GaIn2Al2P3As2 (Pm) by GGA-PBE (remark: doubtful: it includes the strain energy of another functional's geometry) → In4GaP3As2–Al4GaP3As2 mixing energy (R3m endmembers as reference) 7.306 meV atom⁻¹